Q: What does r2SCAN, against HSE06's band edges give for the point defect P_S in chalcopyrite CuBS2?
A: The acceptor ionization energy is 1.17 eV, the depth of the defect's deepest level from the nearer band edge is 1.17 eV, the acceptor-related emission peak energy is 1.51 eV and the classical carrier capture barrier ΔEb is 6.26 eV.

Q: What does r2SCAN meta-GGA give for AgInTe2 (space group I-42d)?
A: The net spin moment is 0.0 μB per atom.

Task: estimate the r2SCAN+rVV10 result for the (010) surface plane of La6NiW2O13Cl5 (space group P-1).
Answer: specific surface energy 0.8 J/m2

Task: estimate the r2SCAN, for its lowest face result for Sc2HfN3 (space group P-3m1).
Answer: E_surf 1.52 J/m2 and Φ 2.02 eV

Task: estimate the RPBE result for the (100) surface of ZnCr2O4 (space group Fd-3m) (remark: on (100), next to Cr and O).
Answer: RPBE dissociative adsorption energy of H2 (adjacent fragments) 0.50 eV

Task: estimate the r2SCAN+U result for the (001) surface plane of Ca3Mg21Mn4O32 (space group Cmmm).
Answer: specific surface energy 0.9 J/m2

Task: estimate the r2SCAN+rVV10 result for AcB3O6 (space group R-3c).
Answer: V/N 12 Å^3/atom

Q: What does r2SCAN meta-GGA give for Lu3Zr4Pd4 (space group I4/mmm)?
A: The V/N is 21 Å^3/atom.